| Crystal | Case | Method | Remark | Electron barrier (interface that the polarization points away from) [eV] | Electron barrier (interface that the polarization points toward) [eV] | Hole barrier (interface that the polarization points away from) [eV] | Hole barrier (interface that the polarization points toward) [eV] |
|---|---|---|---|---|---|---|---|
| tetragonal BaTiO<sub>3</sub>(001) thin film (space group P4mm) with platinum (001) top and bottom electrodes shorted together | 17 cation planes thick, ending in TiO2, fcc Pt strained to fit the film, abrupt single-domain model, with Nb in place of all the outermost cations at its top interface, polarized toward the top interface, reached by spontaneous reversal from the opposite polarity | PBEsol with a finer k-mesh on r2SCAN+rVV10 geometries | the same calculation in HSE06 missed its lab check | 0.30 | 0.51 | 1.53 | 1.32 |
| shorted metal-ferroelectric-metal structure of Pca2_1 Hf<sub>0.5</sub>Zr<sub>0.5</sub>O<sub>2</sub>(001) with O-terminated RuO<sub>2</sub>(100) as top and bottom electrodes | 8 cation planes thick, ordered alloy, rutile RuO2 strained to fit the film, abrupt single-domain model, polarization counted from cubic fluorite, with 1/2 O removed and 1/2 F added for each outermost cation at its top interface, polarized away from the top interface | HSE06 band edges on the r2SCAN+rVV10 line-up | this method missed its lab check; sensitive to spin | 3.60 | 2.43 | 2.15 | 3.32 |